Simulation summary

ZnCo3Te4O12 (space group P-1) by r2SCAN+rVV10 (remark: not the ground state) → energy of formation -1.19 eV/atom
tetragonal AuPdZr₄ (space group #123) by r²SCAN → lattice constant a 3.317 Å, lattice constant c 11.22 Å, density 8.987 g/cm³, mean distance to the nearest neighbour 2.941 Å, shortest distance between two atoms 2.898 Å
tetragonal ScYAs (space group #129) by MS-PBEl → density of states within about 0.2 eV of the Fermi level 0.733 states/eV per atom
LiTbSe2 (space group R-3m), (11-20) surface, 6.0 Å film by GGA-PBEsol → largest spin moment on one atom 5.904 μB
tetragonal Sn₄Ir (space group #125) by HSE → density of states within about 0.2 eV of the Fermi level 0.269 states/eV per atom
cubic CoMoTaTi (space group #216), (110) surface plane, 6.5 Å thick by EAM (force field) → surface energy 1.82 J/m2
orthorhombic Ni₃PtCo₂ (space group #38), (010) surface plane, 7.7 Å thick by GGA-PBEsol → density of states within about 0.2 eV of the Fermi level 1.367 states/eV per atom, spin polarisation near the Fermi level -78.48 %, largest spin moment on one atom 2.005 μB
BiTl₅Te₄, thin (110)-oriented layer, with a thickness of about 9 Å, orientation given in the ordered crystal's own axes by HSE12s → theoretical smallest direct gap 1.245 eV
InBP2 (space group P3m1), (11-20) surface, 9.0 Å film by r²SCAN → mean distance to the nearest neighbour 2.156 Å, distance between the film's outermost nuclei 8.910 Å, shortest distance between two atoms 1.849 Å
monoclinic TiHf₂Se₄Te₂ (space group #12) by r2SCAN+D3(BJ) → lattice constant a 14.69 Å, lattice constant b 3.749 Å, lattice constant c 8.993 Å, density 6.862 g/cm³, mean distance to the nearest neighbour 2.657 Å, β of the conventional cell 107.5 °
trigonal Ga₃Co₂ (space group #164), neutral native Ga interstitial (Gaᵢ), 30-atom simulation cell, Ga-rich chemical potentials by r2SCAN+SOC (remark: doubtful: it includes the strain energy of another functional's geometry) → defect formation energy 0.15 eV
Ag2Mn2TiSe6 (space group P-31m) by WC (remark: doubtful: it includes the strain energy of another functional's geometry) → energy of formation -0.43 eV/atom
orthorhombic Cd₂Zn₂STe₃ (space group #35) by HSE → theoretical band gap 1.53 eV
SrScCuTe3 (space group Cmcm), neutral Cu-on-Te antisite (3-fold site), 36-atom cell, from the pure elements by r²SCAN → defect formation energy 3.73 eV
monoclinic Ni₄RuCo₅Rh₂ (space group #8) by GGA-PBEsol (remark: doubtful: it relaxed to a cell whose proportions differ from the given one's by over 8%) → volume 11.3 Å³/atom
orthorhombic Ni₂Si (space group #59), (010) surface plane, 9.4 Å thick by r²SCAN → mean distance to the nearest neighbour 2.289 Å, distance between the film's outermost nuclei 7.790 Å, shortest distance between two atoms 2.277 Å